Computed values

Compound; Space group; Method; Result
cesium rubidium fluoride (Cs2Rb3F6); #12; r2SCAN meta-GGA; total magnetic moment per atom 0.09 μ_B/atom
calcium arsenide (Ca3As4); #43; r²SCAN+rVV10; "effective mass of holes in the a direction 0.84 m₀; c-axis hole effective mass 1.1 m₀; hole effective mass along the b axis 3.5 m₀"
intermetallic GdAu; #63; r2SCAN meta-GGA; "average QTAIM atomic volume of Gd 18.6 Å³; average QTAIM atomic volume of Au 30.4 Å³"
C17H16N2S3; #2; r²SCAN+rVV10 shifted to the HSE06 gap; "refractive index at 589 nm in a direction 42° from the a axis 1.82; index of refraction at 32° to the b-axis for a wavelength of 589 nm 1.95; RI at 589 nm (38° from the c axis) 2.02"
intermetallic Gd3Ag2Al7; #166; r2SCAN meta-GGA; "imaginary dielectric function ε2 (interband only) at 3 eV 18; imaginary dielectric function ε2 (interband only) at 5 eV 7.2"
intermetallic BaMg5In2; #71; r2SCAN meta-GGA; "minimum Mg–In interatomic distance 2.86 angstrom; minimum Ba–In interatomic distance 3.61 angstrom"
Sc8Te4Se3S; #166; r2SCAN meta-GGA; "number of 3d electrons per scandium atom in filled states 2.0; occupied Sc 3d band center relative to the Fermi level -2.89 eV; number of 5s electrons per tellurium atom in filled states 1.7; occupied Te 5s band center relative to the Fermi level -12.48 eV; number of 5p electrons per tellurium atom in filled states 4.7; occupied Te 5p band center relative to the Fermi level -4.06 eV"
Sb(SO4)(OH)·H2O; P21/c; r²SCAN+rVV10; "average QTAIM atomic volume of Sb 16.8 Å³; average QTAIM atomic volume of H 1.6 Å³; average QTAIM atomic volume of S 3.5 Å³; average QTAIM atomic volume of O 15.2 Å³"
barium silver telluride (Ba2Ag2Te3); #12; HSE06 hybrid DFT; calculated energy band gap 1.92 eV
magnesium ruthenium arsenide (MgRuAs); #189; r2SCAN meta-GGA; calculated energy band gap 0.00 eV
CdFe2AsO4; #15; HSE06 hybrid DFT; calculated minimum direct band gap 0.72 eV
Ba2MgZn3Ga4; P-4m2; r2SCAN meta-GGA; "ħω_p 4.92 eV; vF,rms 7.07 ×10⁵ m/s; ρλ 14.9 ×10⁻¹⁶ Ω m²; lowest Drude plasma frequency 4.40 eV; largest principal plasma frequency 5.15 eV; figure of merit ρλ along the optimal transport axis 13.1 ×10⁻¹⁶ Ω m²"
C16H20O3S; #9; r²SCAN+rVV10; electron effective mass 4.10 m₀
La3CBr5; #2; r²SCAN+rVV10; volume 31.8 Å³/atom
C13H10CdFNO5; #2; r²SCAN+rVV10; E(VB) − E(VB−1) 0.08 eV
Y2MnHfO6; P21/c; r²SCAN+U; "number of 4d electrons per yttrium atom in filled states 1.2; DOS-weighted average of E − E_VBM over occupied Y 4d states -4.14 eV; number of 3d electrons per manganese atom in filled states 5.2; DOS-weighted average of E − E_VBM over occupied Mn 3d states -2.53 eV; number of 5d electrons per hafnium atom in filled states 1.7; DOS-weighted average of E − E_VBM over occupied Hf 5d states -4.60 eV"
potassium mercury fluoride (K6HgF8); #148; HSE06 hybrid DFT; "calculated minimum direct band gap 5.40 eV; calculated SOC-corrected band gap 5.27 eV; calculated SOC-corrected minimum direct gap 5.30 eV"
chalcopyrite CuBSe2; -; r²SCAN shifted to the HSE06 gap; "long-wavelength index of refraction 2.84; high-frequency dielectric constant 8.08; optical constant n at 589 nm 3.07; zero-frequency electronic birefringence Δn(0) 0.022; birefringence (λ = 589 nm) 0.017; photon energy at which the direct absorption coefficient reaches 1 μm⁻¹ 3.03 eV"
cesium copper sulfide (CsCu4S3); #123; r2SCAN meta-GGA; "elastic constant C11 99.5 GPa; elastic constant C12 15.7 GPa; elastic constant C13 38.8 GPa; elastic constant C33 70.3 GPa; elastic constant C44 25.3 GPa; elastic constant C66 15.3 GPa"
Zn2Sn2SbAs3; #5; r²SCAN+rVV10; "elastic constant C44 43.7 GPa; elastic constant C55 30.1 GPa; elastic constant C66 43.0 GPa; elastic constant C15 -10.2 GPa; elastic constant C25 -0.1 GPa; elastic constant C35 10.3 GPa"
magnesium indium vanadium sulfide (Mg2In3VS8); #166; r2SCAN meta-GGA; "number of 5s electrons per indium atom in filled states 0.9; DOS-weighted average of E − E_VBM over occupied In 5s states -6.34 eV; number of 5p electrons per indium atom in filled states 1.6; number of 3d electrons per vanadium atom in filled states 3.5; DOS-weighted average of E − E_VBM over occupied V 3d states -1.54 eV; number of 3p electrons per sulfur atom in filled states 4.9"
intermetallic Ti2In3; #83; r2SCAN meta-GGA; "shear modulus 53.0 GPa; Young modulus 132 GPa; negative ratio of transverse to axial strain 0.25; mass per unit volume 7.36 g/cm^3; bulk modulus B 87.5 GPa; universal anisotropy factor AU 0.22"
intermetallic La3Co3Sn; #176; r2SCAN meta-GGA; "mean Bader charge on lanthanum atoms 1.13 e; mean Bader charge on cobalt atoms -0.59 e; mean Bader charge on tin atoms -1.60 e"
SrVTeO6; #163; r²SCAN shifted to the HSE06 gap; "photon energy at which the direct absorption coefficient reaches 1 μm⁻¹ 3.06 eV; calculated offset of the absorption onset above the band gap 0.01 eV; photon energy at which the direct absorption coefficient reaches 10 μm⁻¹ 4.51 eV; direct absorption coefficient at 589 nm 0.00 per μm; ideal solar cell efficiency for a 0.5 μm thick absorber with direct absorption only 3.3 %"
BaHgIn3; I4mm; r2SCAN meta-GGA; "mean Bader charge on barium atoms 1.28 e; mean Bader charge on mercury atoms -0.84 e; mean Bader charge on indium atoms -0.15 e"
ScAlCr2O6; R3; r²SCAN+U; "minimum Al–O interatomic distance 1.89 angstrom; minimum Cr–O interatomic distance 1.97 angstrom; minimum Sc–O interatomic distance 2.02 angstrom"
BaCuHg2F8; P-1; r²SCAN+U; abs(m_spin) on Cu (SOC) 0.78 μ_B
iron silicide (Fe5Si3); #55; r2SCAN meta-GGA; g(EF) 0.52 per eV per atom
CsCoC4O4; #82; r2SCAN meta-GGA; "number of 2p electrons per oxygen atom in filled states 4.5; DOS-weighted average of E − E_VBM over occupied O 2p states -6.19 eV"
K2Al2Si3O10; Fdd2; r2SCAN meta-GGA; electron effective mass 0.50 m₀
potassium thallium indium fluoride (KTl2In3F12); #166; r2SCAN meta-GGA; "calculated minimum direct band gap 4.59 eV; calculated SOC-corrected band gap 4.40 eV"
intermetallic Cu8Au2Ga; #2; r2SCAN meta-GGA; "principal EFG component Vzz at the Ga site -2.14 ×10²¹ V/m²; EFG asymmetry parameter η at the Ga site 0.10; magnitude of the Ga quadrupole coupling constant 8.85 MHz; highest Ga NQR frequency 4.43 MHz"